Simulation summary

DD-r²SCAN + one-dimensional multiphonon theory with HSE06 coupling gives a defect pair of the Si self-interstitial and a substitutional Sn dopant in silicon (M$_{tot}$ = 0 μ_B at q = +2, M$_{tot}$ = 1 μ_B at q = +1) (remark: one charge is never the lowest (negative U); the carrier changes its orbital on the way; such values missed their lab check badly, and real capture can be far faster) a direct multiphonon hole capture cross-section at room temperature, charge state +1 of 2.3e-18 cm².

DFT-PBEsol gives hafnium-alloyed rutile TiO$_2$ containing 1 Hf in place of Ti per 8 formula units ((110)-oriented film, pseudomorphic on SnO$_2$, P1 symmetry, axes of the ideal rutile cell with a ≤ b) (remark: not checked against measurements; functionals give different space groups; for one orientation of the dopants) a cell length a of 4.619 Å, a cell parameter along the b axis of 4.621 Å, a c of 3.211 Å, a unit-cell volume per formula unit (V/Z) of 34.17 Å³ and a maximum deviation of the cell angles from 90° of 4.5 °.

r²SCAN+rVV10 gives Zn+Hf co-substituted rocksalt GaN (cation-site fractions: 12.5% Zn, 12.5% Hf) (σ = 0, single SQS configuration, Ga$_{36}$Zn$_6$Hf$_6$N$_{48}$) a unit-cell volume per cation site of 19.61 Å³.

B2GP-PLYP-D3(BJ)//ωB97X-D3(BJ) predicts that the gas-phase dissociative electron attachment e⁻ + MoCl2Br2 → MoCl2Br + Br⁻ (remark: not checked against measurements) has a 0 K thermochemical threshold energy of -0.24 eV.

LAK on r²SCAN geometries predicts that an H on metal at an O vacancy holding one H (charge -1; with two electrons trapped on metals) in melt-quenched amorphous InGaZnO$_4$ (quench rate 270 K/ps) (remark: such values missed their lab check, which had only other elements; a learned potential made the glass; most sites may ionize in a larger cell; some sites aren't minima in HSE06; most sites include a lasting rearrangement of the glass; most sites are probably less stable than at charge +1) has a size of the quadrupole coupling C_Q of ²H (mean over the 4 sites where it's bonded to 1 In and 1 Ga) of 0.074 MHz.

BEEF-vdW on rescaled rev-vdW-DF2 geometries gives a single O_Si defect 4.6 Å beneath the Si-terminated NiSi$_2$(111) surface (O moves off-site on relaxation) (remark: the same calculation in rev-vdW-DF2 missed its lab check on pure metals) an E$_f$(O_Si) referenced to H$_2$O(g) − H$_2$(g) and solid Si of 1.61 eV.

RPBE//rev-vdW-DF2 gives Al(CH$_3$)$_2$* → Al(CH$_3$)* + CH$_3$* on Al/Ni-terminated NiAl(110) a transition-state energy relative to the adsorbed reactant of 0.56 eV.

DFT-PBEsol predicts that Ca-doped polar orthorhombic ZrO$_2$ (Pca2₁) with Ca on 3.12% of cation sites and charge-compensating vacancies on 1.56% of O sites ((111) film, -1% biaxial strain, Zr$_{31}$CaO$_{63}$ SQS cell, single domain, axis 1 = long axis, axis 3 ∥ P (fluorite reference)) (remark: not checked against measurements) has an elastic constant C$_{11}$ of 372 GPa, an elastic constant C$_{22}$ of 368 GPa, an elastic constant C$_{33}$ of 360 GPa, an elastic constant C$_{23}$ of 127 GPa, an elastic constant C$_{13}$ of 124 GPa and an elastic constant C$_{12}$ of 156 GPa.

PBEsol on r²SCAN geometries predicts that an Cu atom inserted into amorphous CaMgSi$_2$O$_6$ (+1 charge state, average over supercells) (remark: not checked against measurements; a learned potential made the glass) has an overall barrier to travel 10 Å from the most stable position of 1.39 eV.

ωB97M-V//ωB97X-D3(BJ) gives dissociative electron attachment to gas-phase PH$_2$(NH$_2$) forming NH$_2$⁻ and PH$_2$ (remark: not checked against measurements) a 0 K thermochemical threshold energy of 2.60 eV.

r²SCAN+rVV10 predicts that InMe3 adsorbed on amorphous HfO2 with 6.7 F per nm² (coverage 0.84 per nm², intact) (remark: one small patch, and a learned potential made the glass; the surface is metastable, as it has a lower form) has a closest bonding distance of adsorbate C to surface Hf of 2.72 Å, a closest bonding distance of adsorbate In to surface O of 2.35 Å and a maximum change in In–C bond length upon adsorption of 0.095 Å.

r²SCAN+rVV10 + SOC predicts that interstitial boron within the layer of free-standing single-layer 2H-WSe$_2$ (remark: the same atoms are lower as another defect; such values missed their lab check) has a (+1/0) CTL above the VBM of 0.28 eV, a (+1/0) CTL below the CBM of 1.13 eV, an absolute (+1/0) transition level (vacuum level = 0) of -4.81 eV, a (0/-1) CTL above the VBM of 0.90 eV, a (0/-1) CTL below the CBM of 0.51 eV and an absolute (0/-1) transition level (vacuum level = 0) of -4.19 eV.

transition-state theory on optB88-vdW//r²SCAN+rVV10 gives the reaction N-H* + Hf(NMe2)4 → N-Hf(NMe2)3* + HNMe2 (Hf(NMe2)4 = tetrakis(dimethylamido)hafnium) on TiN(111) slab with NH groups filling all the positions that would continue the N sublattice (surface cell area 0.93 nm², p = 10 Pa) (remark: r2SCAN+rVV10 missed its lab check on sticking probabilities; crowded by its periodic images; includes a surface proton's move) a log10 of the site-normalized net reaction rate in s⁻¹ at 150 °C, with competing channels neglected of -2.3, a log10 of the site-normalized net reaction rate in s⁻¹ at 250 °C, with competing channels neglected of -2.8, a log10 of the site-normalized net reaction rate in s⁻¹ at 350 °C, with competing channels neglected of -3.1 and a log10 of the site-normalized net reaction rate in s⁻¹ at 450 °C, with competing channels neglected of -3.4.

r²SCAN molecular dynamics predicts that one impact of a neutral 6.8 eV Xe atom on bare Pt(111) (incident at 45° from the normal, on a line that passes 0.94 Å from Pt at the top and 1.90 Å from Pt at the top, slab at 0 K, depths below the host's highest atom, negative above it) (remark: one trajectory, not a mean) has a projectile kinetic energy at 108.8 fs of 4.67 eV, a projectile kinetic energy at 134.4 fs of 3.92 eV, a projectile kinetic energy at 189 fs of 4.07 eV, a projectile kinetic energy at 241.5 fs of 4.26 eV, a projectile kinetic energy at 293.5 fs of 4.23 eV and a projectile kinetic energy at 345.8 fs of 4.17 eV.

PBE0-D3(BJ)/SMD//B3LYP-D4 with 12 explicit outer waters gives the protolytic equilibrium [RuO(O$_2$)(OH)$_2$(H$_2$O)] ⇌ [RuO(O$_2$)(OH)$_3$]⁻ + H⁺ in aqueous medium (ligand, in any protonation state: peroxide) (remark: the same calculation in ωB97M-V/SMD missed its lab check; the method's mean absolute error on like measurements is 2.2 log units; a ligand is largely a radical, so the oxidation state is only formal) a pKa (25 °C) of 8.5.

r²SCAN-D4//ωB97X-D3(BJ) gives electron-attachment-induced NH3 loss from gas-phase AlCl3(NH3) giving AlCl3⁻ (remark: not checked against measurements) a 0 K thermochemical threshold energy of 0.13 eV.